Task: estimate the DFT-LDA result for monoclinic K$_{2}$ClI [C2/m, no. 12].
Answer: mean nearest-neighbour (NN) distance of chlorine for a coordination number of 6 3.118 Å